DFT (PBEsol) gives Ga3AlSb3As (R3m) a mass per unit volume of 5.142 g/cm³, an average nearest-neighbour interatomic distance of 2.578 Å, a lattice parameter a of 4.261 Å, a unit-cell parameter c of 41.67 Å and a mean bond length between the Sb site and its 4 nearest neighbours of 2.632 Å. DFT (PBEsol) gives Pb2Si4CGe5 (P3m1) a mass per unit volume of 6.031 g/cm³, an average nearest-neighbour interatomic distance of 2.389 Å, a lattice parameter a of 3.389 Å, a unit-cell parameter c of 24.97 Å and a Pb-site bond distance averaged over the first neighbor shell of 3.023 Å.